First-principles data

According to ωB97M-V//ωB97X-D3(BJ), the gas-phase ion-pair formation e⁻ + n-C4F9 → 1-C4F8⁺ + F⁻ + e⁻ (parent molecule: nonafluorobutyl radical) (remark: not checked against measurements) has a thermochemical threshold energy at 0 K of 9.32 eV.

At the B2GP-PLYP-D3(BJ)//ωB97X-D3(BJ) level, the gas-phase ion-pair formation e⁻ + WOCl4(PMe3) → WCl4(PMe3)⁺ + O⁻ + e⁻ (remark: not checked against measurements) shows a thermochemical threshold energy at 0 K of 11.74 eV.

At the ωB97M-V//ωB97X-D3(BJ) level, the gas-phase dissociative electron attachment e⁻ + SnMe2(CF3) → SnMe(CF3) + CH3⁻ (remark: not checked against measurements) shows a thermochemical threshold energy at 0 K of 1.56 eV.

According to PBE0-D3(BJ)//ωB97X-D3(BJ), the gas-phase dissociative ionization e⁻ + GaMe(SiMe3) → Ga(SiMe3) + CH3⁺ + 2 e⁻ (remark: not checked against measurements) has a thermochemical threshold energy at 0 K of 11.85 eV.

According to PBE0-D3(BJ)//ωB97X-D3(BJ), the gas-phase dissociative electron attachment e⁻ + AlCl(OSiMe3) → AlCl⁻ + OSiMe3 (remark: not checked against measurements) has a thermochemical threshold energy at 0 K of 3.38 eV.

At the PBE0-D3(BJ)//ωB97X-D3(BJ) level, the process e⁻ + RuI(CO)3 → RuI(CO)2⁻ + CO (DEA, gas phase) (remark: not checked against measurements) shows a thermochemical threshold energy at 0 K of -1.23 eV.

According to CCSD(T)//ωB97X-D3(BJ), the gas-phase ion-pair formation e⁻ + Cu(OMe)2 → Cu(OMe)⁻ + OCH3⁺ (rearranged) + e⁻ (remark: not checked against measurements) has a thermochemical threshold energy at 0 K of 8.66 eV.

At the PBE0-D3(BJ)//ωB97X-D3(BJ) level, the EI fragmentation Hf(OH)4 + e⁻ → [OH]⁺ + Hf(OH)3 + 2e⁻ (gas phase) (remark: not checked against measurements) shows a thermochemical threshold energy at 0 K of 18.42 eV.

According to ωB97M-V//ωB97X-D3(BJ), the gas-phase dissociative ionization e⁻ + IrCp(CO)(PH3) → IrCp(PH3)⁺ + CO + 2 e⁻ (remark: not checked against measurements; far from the other functionals) has a thermochemical threshold energy at 0 K of 9.04 eV.

According to PBE0-D3(BJ)//ωB97X-D3(BJ), the gas-phase electron-impact dissociative ionization e + Ge(GeH3)Cl3 → GeCl3⁺ + GeH3 + 2e (remark: not checked against measurements) has a thermochemical threshold energy at 0 K of 11.35 eV.

According to r2SCAN-D4//ωB97X-D3(BJ), the gas-phase electron-impact dissociative ionization e + TeOCl2 → TeCl2⁺ + O + 2e (remark: not checked against measurements) has a thermochemical threshold energy at 0 K of 12.59 eV.

According to PBE0-D3(BJ)//ωB97X-D3(BJ), the gas-phase dissociative electron attachment e⁻ + Ru(NMe2)3 → Ru(NMe2)2⁻ + NMe2 (remark: not checked against measurements; a ground state's spin is unsure) has a thermochemical threshold energy at 0 K of 2.17 eV.

At the r2SCAN-D4//ωB97X-D3(BJ) level, the gas-phase dissociative ionization e⁻ + Ta(OEt)4 → Ta(OEt)3⁺ + OEt + 2 e⁻ (remark: not checked against measurements; a structure keeps a stray imaginary mode) shows a thermochemical threshold energy at 0 K of 9.22 eV.

According to B2GP-PLYP-D3(BJ)//ωB97X-D3(BJ), the dipolar dissociation (DD) channel e⁻ + ZrClBr2 → Br⁻ + [ZrClBr]⁺ + e⁻ (gas phase) (remark: not checked against measurements) has a thermochemical threshold energy at 0 K of 8.59 eV.

At the ωB97M-V//ωB97X-D3(BJ) level, the gas-phase dissociative ionization e⁻ + MoMeF2 → MoMeF + F⁺ + 2 e⁻ (remark: not checked against measurements) shows a thermochemical threshold energy at 0 K of 22.89 eV.

According to B2GP-PLYP-D3(BJ)//ωB97X-D3(BJ), the gas-phase dissociative electron attachment e⁻ + BH(NEt2) → B(NEt2) + H⁻ (remark: not checked against measurements) has a thermochemical threshold energy at 0 K of 2.49 eV.

According to r2SCAN-D4//ωB97X-D3(BJ), the EI fragmentation ZnF(OH) + e⁻ → [OH]⁺ + ZnF + 2e⁻ (gas phase) (remark: not checked against measurements) has a thermochemical threshold energy at 0 K of 17.01 eV.

At the r2SCAN-D4//ωB97X-D3(BJ) level, the gas-phase dissociative ionization e⁻ + Si(vinyl)Cl3 → SiCl3 + C2H3⁺ + 2 e⁻ (remark: not checked against measurements) shows a thermochemical threshold energy at 0 K of 12.69 eV.

At the r2SCAN-D4//ωB97X-D3(BJ) level, the HfBr2 + Cl⁺ + 2e⁻ channel in the electron ionization of gas-phase HfClBr2 (remark: not checked against measurements) shows a thermochemical threshold energy at 0 K of 18.43 eV.

At the r2SCAN-D4//ωB97X-D3(BJ) level, the gas-phase DEA reaction AsOBr3 + e⁻ → AsOBr2 + Br⁻ (remark: not checked against measurements) shows a thermochemical threshold energy at 0 K of -1.18 eV.

According to ωB97M-V//ωB97X-D3(BJ), the RuOCl3 + Cl⁺ + 2e⁻ channel in the electron ionization of gas-phase RuOCl4 (remark: not checked against measurements) has a thermochemical threshold energy at 0 K of 14.38 eV.

According to ωB97M-V//ωB97X-D3(BJ), the dipolar dissociation (DD) channel e⁻ + Al(GeH3)Cl2 → Cl⁻ + [Al(GeH3)Cl]⁺ + e⁻ (gas phase) (remark: not checked against measurements) has a thermochemical threshold energy at 0 K of 8.13 eV.

According to r2SCAN-D4//ωB97X-D3(BJ), the gas-phase ion-pair formation e⁻ + TeHEt → TeH⁻ + C2H5⁺ + e⁻ (remark: not checked against measurements) has a thermochemical threshold energy at 0 K of 8.23 eV.

At the PBE0-D3(BJ)//ωB97X-D3(BJ) level, the gas-phase ion-pair formation e⁻ + AsMe → As⁻ + CH3⁺ + e⁻ (remark: not checked against measurements) shows a thermochemical threshold energy at 0 K of 11.62 eV.

According to r2SCAN-D4//ωB97X-D3(BJ), the gas-phase ion-pair formation e⁻ + Ti(OEt)3 → Ti(OEt)2⁺ + OEt⁻ + e⁻ (remark: not checked against measurements) has a thermochemical threshold energy at 0 K of 9.21 eV.

According to PBE0-D3(BJ)//ωB97X-D3(BJ), the gas-phase DEA reaction PdOF + e⁻ → PdF + O⁻ (remark: not checked against measurements) has a thermochemical threshold energy at 0 K of 1.49 eV.

According to B2GP-PLYP-D3(BJ)//ωB97X-D3(BJ), the gas-phase ion-pair formation e⁻ + TiCl2(OH)2 → TiCl2(OH)⁺ + OH⁻ + e⁻ (remark: not checked against measurements) has a thermochemical threshold energy at 0 K of 11.09 eV.

According to r2SCAN-D4//ωB97X-D3(BJ), the gas-phase dissociative ionization e⁻ + InMe(hfac) → InMe + hfac⁺ (rearranged) + 2 e⁻ (hfac: hexafluoroacetylacetonato) (remark: not checked against measurements) has a thermochemical threshold energy at 0 K of 12.97 eV.

According to PBE0-D3(BJ)//ωB97X-D3(BJ), the reaction MoCl3(NH2)(g) + e⁻ → MoCl2(NH2)⁻(g) + Cl(g) (remark: not checked against measurements) has a thermochemical threshold energy at 0 K of 1.92 eV.

According to r2SCAN-D4//ωB97X-D3(BJ), the gas-phase dissociative electron attachment e⁻ + c-C4F7 → C4F6 (SMILES FC1(F)[C]C(F)(F)C1(F)F) + F⁻ (parent molecule: heptafluorocyclobutyl radical) (remark: not checked against measurements) has a thermochemical threshold energy at 0 K of 1.90 eV.

According to PBE0-D3(BJ)//ωB97X-D3(BJ), the gas-phase dissociative ionization e⁻ + MoO2Cl2(NMe3) → MoO2Cl(NMe3)⁺ + Cl + 2 e⁻ (remark: not checked against measurements) has a thermochemical threshold energy at 0 K of 10.27 eV.

At the ωB97M-V//ωB97X-D3(BJ) level, the gas-phase dissociative electron attachment e⁻ + PdCl2 → PdCl + Cl⁻ (remark: not checked against measurements) shows a thermochemical threshold energy at 0 K of -1.51 eV.